DFT results

Im3̄m Nb(111)/C2/m Ga₄GeO₈(201̄)
functional: r2SCAN+rVV10 with HSE06 band edges
remark: this method failed a lab check: a barrier's change between two metals on one substrate
n-type barrier height: 0.184 eV
p-type barrier height: 4.06 eV

film of Co(0001) on CaZrO₃(001) (orthorhombic perovskite structure)
functional: r2SCAN+rVV10 with HSE06 band edges
n-type barrier height: 1.75 eV

Pnma PtSi(101) on P-3m1 TiS2(0001)
functional: r2SCAN+rVV10 with HSE06 band edges
remark: this method failed a lab check: a barrier's change between two metals on one substrate
n-type barrier height: 0.235 eV
p-type barrier height: 0.379 eV

Cmcm CaAg(010)/6H SiC(101̄0)
functional: r2SCAN+rVV10 with HSE06 band edges
remark: this method failed a lab check: a barrier's change between two metals on one substrate
n-type barrier height: 1.70 eV
p-type barrier height: 1.21 eV

Pm3̄n W(110)/Pa3̄ MgTe₂(110), lattice match 2
functional: r2SCAN+rVV10 with HSE06 band edges
remark: this method failed a lab check: a barrier's change between two metals on one substrate
n-type barrier height: 0.809 eV
p-type barrier height: 0.933 eV

I4/mmm Gd2BiO2(101) on P-3m1 CaZn2As2(0001)
functional: r2SCAN+rVV10 with HSE06 band edges
remark: this method failed a lab check: a barrier's change between two metals on one substrate; 4f levels left out
n-type barrier height: 0.811 eV
p-type barrier height: 0.402 eV

film of Ir(111) on MgCO₃(101̄4) (calcite structure)
functional: r2SCAN+rVV10 with HSE06 band edges
n-type barrier height: 3.44 eV

Ru(0001) on Sb2O3(100) (valentinite structure)
functional: r2SCAN+rVV10 with HSE06 band edges
n-type barrier height: 1.33 eV

P63/mmc MnSb(10-10) on R-3m NaN3(11-20)
functional: r2SCAN+rVV10 with HSE06 band edges
remark: this method failed a lab check: a barrier's change between two metals on one substrate
n-type barrier height: 1.59 eV
p-type barrier height: 3.64 eV

P6/mmm YSi₂(101̄1)/Pnna GeAsSe(001)
functional: r2SCAN+rVV10 with HSE06 band edges
remark: this method failed a lab check: a barrier's change between two metals on one substrate
n-type barrier height: 0.528 eV
p-type barrier height: 1.75 eV

1L-SnO/Cr(110)
functional: r2SCAN+rVV10 with HSE06 band edges
remark: this method failed a lab check: a barrier's change between two contacts, against spectra
n-type barrier height: 1.65 eV
p-type barrier height: 2.33 eV

InP(110)/Tm interface
functional: r2SCAN with HSE06 band edges
remark: this method failed a lab check: a barrier's change between two contacts on one III–V crystal; this method failed a lab check: a barrier's change between two nitrides or other such compounds on Si or Ge; 4f levels left out
n-type barrier height: -0.167 eV
p-type barrier height: 1.50 eV

Ge(001)/ZrSi interface
functional: r2SCAN with HSE06 band edges
n-type barrier height: 0.514 eV
p-type barrier height: 0.138 eV

P3̄1m Ta₂N(0001)/P6₃/mmc WS₂(0001)
functional: r2SCAN+rVV10 with HSE06 band edges
remark: this method failed a lab check: a barrier's change between two metals on one substrate
n-type barrier height: 0.608 eV
p-type barrier height: 0.896 eV

film of Pt(111) on BaF₂(111) (fluorite structure)
functional: r2SCAN+rVV10 with HSE06 band edges
n-type barrier height: 4.54 eV

Fm3̄m Al(100)/Fm3̄m KH(100)
functional: r2SCAN+rVV10 with HSE06 band edges
remark: this method failed a lab check: a barrier's change between two metals on one substrate
n-type barrier height: 2.22 eV
p-type barrier height: 2.29 eV

Pm3̄m AuZn(100)/F4̄3m InP(110)
functional: r2SCAN+rVV10 with HSE06 band edges
remark: this method failed a lab check: a barrier's change between two metals on one substrate
n-type barrier height: 0.552 eV
p-type barrier height: 0.830 eV

P6₃/mmc Ti(0001)/R3̄c CaCO₃(0001)
functional: r2SCAN+rVV10 with HSE06 band edges
remark: this method failed a lab check: a barrier's change between two metals on one substrate
n-type barrier height: 1.81 eV
p-type barrier height: 5.33 eV

Fm3̄m TiC(100)/Cmcm BaZnOS(010)
functional: r2SCAN+rVV10 with HSE06 band edges
remark: this method failed a lab check: a barrier's change between two metals on one substrate
n-type barrier height: 1.36 eV
p-type barrier height: 2.02 eV

I4/mcm Mo₅Si₃(100)/Fm3̄m CaSe(100)
functional: r2SCAN+rVV10 with HSE06 band edges
remark: this method failed a lab check: a barrier's change between two metals on one substrate
n-type barrier height: 0.737 eV
p-type barrier height: 2.11 eV

1L-HfS₂/NiSi₂(111)
functional: r2SCAN+rVV10 with HSE06 band edges
remark: this method failed a lab check: a barrier's change between two contacts, against spectra
n-type barrier height: 0.337 eV
p-type barrier height: 1.72 eV

Fm3̄m VN(100)/R3̄m CdCN₂(011̄2)
functional: r2SCAN+rVV10 with HSE06 band edges
remark: this method failed a lab check: a barrier's change between two metals on one substrate
n-type barrier height: 1.56 eV
p-type barrier height: 2.03 eV

Fm-3m Au(100) on P-3m1 SrMg2Sb2(10-11), fit 4
functional: r2SCAN+rVV10 with HSE06 band edges
remark: this method failed a lab check: a barrier's change between two metals on one substrate
n-type barrier height: 0.760 eV
p-type barrier height: 0.535 eV

Fd3̄m LaRh₂(100)/I4mm BaSrTi₂O₆(110) [perovskite (100)]
functional: r2SCAN+rVV10 with HSE06 band edges
remark: this method failed a lab check: a barrier's change between two metals on one substrate
n-type barrier height: 0.173 eV
p-type barrier height: 3.13 eV